First-principles data

With r²SCAN, we obtain for ZnSiSb<sub>2</sub> in Pna2<sub>1</sub>, orthorhombic a ΔE<sub>f</sub> of 0.0 eV atom⁻¹.
Calculations on Pb<sub>3</sub>Sn<sub>2</sub>SeTe<sub>4</sub> in R-3m, rhombohedral with GGA-PBEsol yield a ΔE<sub>f</sub> of -0.4 eV atom⁻¹.